Compound; Case; Theory; Remark; Result
the reaction Ta((CH3)3CN)(HN(CH3)2)N* → Ta((CH3)3CN)N* + HN(CH3)2* on N-terminated ε-TaN(10-11); -; r2SCAN+rVV10//rev-vdW-DF2; this method puts whole depositions too far uphill; energy of reaction with all species adsorbed separately 0.02 eV
amorphous-phase Nb2O5; reaction Nb-O + H2S → Nb-SH + H-O of one molecule with one Nb-O bond, attack at the Nb of one NbO7 unit, 1.94 Å bond taken as typical, leaving O shared by 2 Nb with a bridging angle of 166°; rev-vdW-DF2 on r2SCAN+rVV10 geometries; "the same calculation in r2SCAN+rVV10 missed its lab check on reaction energies; a learned potential made the glass; other bonds change too; the search is unsure in glasses with a metal; the attacked bond doesn't fully break"; energy of the product minus that of the free molecule plus the empty glass 0.28 eV
the reaction Ti(N(CH3)2)2Cl2* → Ti(N(CH3)2)Cl2* + N(CH3)2* on Si-terminated C49-TiSi2(021) (axes a < c < b); -; optB88-vdW//rev-vdW-DF2; this method puts whole depositions too far uphill; energy of reaction with all species adsorbed separately -0.39 eV
elementary step CCF2* + * → CF2* + C* on Rh(100); -; r2SCAN+rVV10//rev-vdW-DF2; not checked against measurements; energy of reaction with all species adsorbed separately -0.73 eV